## antipolar orthorhombic (Pbca) Hf0.5Zr0.5O2 with Y on 6.25% of the cation sites and compensating vacancies on 1.56% of the O sites, clamped to the polar phase's (001) plane at +1% biaxial strain, in its own lowest orientation, one quasi-random Hf15Zr15Y2O63 cell
r²SCAN+rVV10 results
mean atomic charge of Y from Bader analysis: 2.24 e
mean atomic charge of Hf from Bader analysis: 2.73 e
mean atomic charge of Zr from Bader analysis: 2.69 e
mean atomic charge of O from Bader analysis: -1.36 e